| Formula | System | Theory | Remark | Relative enthalpy ΔH at 298 K (isolated reactants taken as zero) [kJ mol⁻¹] |
|---|---|---|---|---|
| product complex of the gas-phase reaction Hf(CH3O)(MeCp)2(CH3) + Si(NH2)4 → Hf(NHSi(NH2)3)(CH3O)(MeCp)(CH3) + MeCpH | singlet; second reactant: a molecular model of an amino group; surface modeled: silicon nitride; MeCpH: 1-methylcyclopentadiene | r2SCAN-D4//ωB97X-D3(BJ) | not checked against measurements | 4.1 |
| intermediate of the gas-phase oxidative addition Cu(hfac) + Si2H6 → Cu(SiH3)2(hfac) | singlet, with both the old and the new bonds; hfac: hexafluoroacetylacetonate | PBE0-D3(BJ)//ωB97X-D3(BJ) | not checked against measurements | -104.2 |
| precursor complex for gas-phase conversion of MoCl₅ and Si(NH₂)(OSiH₃)₃ into Mo(NH₂)Cl₄ and SiCl(OSiH₃)₃ | doublet; second reactant: a molecular model of an amino group on oxide; surface modeled: silicon oxynitride | ωB97M-V//ωB97X-D3(BJ) | not checked against measurements | -101.7 |
| reactant complex of the gas-phase protolysis Ir(Me-amd)(CO)2 + N2H4 → Ir(NH2NH)(CO)2 + HMe-amd | singlet; HMe-amd: N,N'-dimethylacetamidine, Me-amd: N,N'-dimethylacetamidinate | ωB97M-V//ωB97X-D3(BJ) | not checked against measurements | -25.5 |
| the reactant complex of the gas-phase ligand exchange AlF3 + Al(CH3)3 → Al(CH3)F2 + Al(CH3)2F | singlet | r2SCAN-D4//ωB97X-D3(BJ) | not checked against measurements | -70.7 |
| precursor complex for gas-phase conversion of MoOCl₄ and Si(NH₂)(OSiH₃)₃ into MoO(NH₂)Cl₃ and SiCl(OSiH₃)₃ | singlet; second reactant: a molecular model of an amino group on oxide; surface modeled: silicon oxynitride | r2SCAN-D4//ωB97X-D3(BJ) | not checked against measurements | -73.7 |
| pre-reactive complex of CH₃CH₂OH and Si(O)(OSiH₃)₂ leading to Si(OH)(OSiH₃)₂(OCH₂CH₃) in the gas phase | singlet; second reactant: a molecular model of a silanone, which is an Si=O; surface modeled: silica | ωB97M-V//ωB97X-D3(BJ) | not checked against measurements | -116.0 |
| the reactant complex of the gas-phase reaction Al(CH3)3 + Si(NH2)(OSiH3)3 → Al(NHSi(OSiH3)3)(CH3)2 + CH4 | singlet; second reactant: a molecular model of an amino group on oxide; surface modeled: silicon oxynitride | PBE0-D3(BJ)//ωB97X-D3(BJ) | not checked against measurements | -91.7 |
| intermediate of the gas-phase silylation Ir(acac)(CO)2 + SiHCl3 → Ir(SiCl3)(CO)2 + Hacac | singlet, whose only reacting bonds are the old Ir-O and the new Ir-Si; Hacac: acetylacetone (enol), acac: acetylacetonate | ωB97M-V//ωB97X-D3(BJ) | not checked against measurements | -65.9 |
| reactant adduct in the vapor-phase ligand-exchange step RuOF₄ + AlH₃ → RuH(O)F₃ + AlH₂F | singlet | r2SCAN-D4//ωB97X-D3(BJ) | not checked against measurements | -57.0 |
| entrance-channel complex of the gas-phase TiI₄ + SiCl₃ → TiI₃ + SiCl₃I abstraction | doublet | r2SCAN-D4//ωB97X-D3(BJ) | not checked against measurements | -18.3 |
| product complex of the gas-phase ligand exchange Pt(MeCp)(CH3)3 + BH3 → PtH(MeCp)(CH3)2 + BH2CH3 | singlet | r2SCAN-D4//ωB97X-D3(BJ) | not checked against measurements | -97.4 |
| reactant complex of the gas-phase reaction Ru(C2H5)Cp(CO) + Si(OH)3(Si(OH)3) → Ru(Si(OH)3)2(C2H5)Cp(CO) | singlet; second reactant: a molecular model of an oxygen vacancy, which is an Si-Si bond; surface modeled: silica | PW6B95-D3(BJ)//ωB97X-D3(BJ) | not checked against measurements | -42.1 |
| product-side complex on the gas-phase ligand-exchange pathway from MoOCl₄ + AlH₃ to MoH(O)Cl₃ + AlH₂Cl | singlet | ωB97M-V//ωB97X-D3(BJ) (ωB97X-V for some structures) | not checked against measurements | -222.4 |
| prereaction complex for gas-phase formation of Ni(SiH₃)₂(CO)₃ from Ni(CO)₃ and Si₂H₆ by oxidative addition (OA) | singlet | PBE0-D3(BJ)//ωB97X-D3(BJ) | not checked against measurements | -43.1 |
| reactant complex of the gas-phase ligand exchange Ir(C2H4)2Cp + AlCl3 → Ir(C2H4)2Cl + AlCpCl2 | singlet | r2SCAN-D4//ωB97X-D3(BJ) | not checked against measurements | -118.5 |
| the reactant complex of the gas-phase oxidative addition Rh(acac) + SiH2Cl2 → Rh(SiH2Cl)(acac)Cl | triplet; acac: acetylacetonate | r2SCAN-D4//ωB97X-D3(BJ) | not checked against measurements; a ground state's spin is unsure | -160.0 |
| reactant complex of the gas-phase abstraction Ir(EtCp)(cod) + CH3 → Ir(cyclo[C(CH2CH2)CHCHCHCH])(cod) + CH4 | doublet; cod: 1,5-cyclooctadiene | r2SCAN-D4//ωB97X-D3(BJ) | not checked against measurements | -1.0 |
| intermediate of the gas-phase silylation RuCp2 + SiH4 → Ru(SiH3)Cp + CpH | singlet, whose only reacting bonds are the old Ru-C and the new Ru-Si | ωB97M-V//ωB97X-D3(BJ) | not checked against measurements | 111.9 |
| product complex of the gas-phase protolysis Cu(Me-amd) + HCl → CuCl + HMe-amd | singlet; HMe-amd: N,N'-dimethylacetamidine, Me-amd: N,N'-dimethylacetamidinate | r2SCAN-D4//ωB97X-D3(BJ) | not checked against measurements | -291.4 |
| the product complex of the gas-phase ligand exchange Rh(CH2CHCH2)3 + SiH2Cl2 → RhH(CH2CHCH2)2 + SiHCl2CH2CHCH2 | singlet | r2SCAN-D4//ωB97X-D3(BJ) | not checked against measurements | -59.8 |
| reactant complex of the gas-phase reaction Ru(dmpd)2 + Si(OH)4 → Ru(OSi(OH)3)(dmpd) + Hdmpd | singlet; second reactant: a molecular model of a silanol, in a model with no Si-H; surface modeled: silica; Hdmpd: 2,4-dimethyl-1,3-pentadiene, dmpd: 2,4-dimethylpentadienyl | PW6B95-D3(BJ)//ωB97X-D3(BJ) | not checked against measurements | -33.5 |
| reactant-side complex on the gas-phase pathway from WCl₅ + Si(OH)(NH₂)₃ to W(OSi(NH₂)₃)Cl₄ + HCl | doublet; second reactant: a molecular model of a silanol on nitride; surface modeled: silicon nitride | PBE0-D3(BJ)//ωB97X-D3(BJ) | not checked against measurements; strong spin-orbit coupling is left out | -129.3 |
| precursor complex for gas-phase conversion of WF₆ and SiH(NH₂)₃ into WHF₅ and SiF(NH₂)₃ | singlet; second reactant: a molecular model of a hydride on nitride; surface modeled: silicon nitride | ωB97M-V//ωB97X-D3(BJ) | not checked against measurements | -40.6 |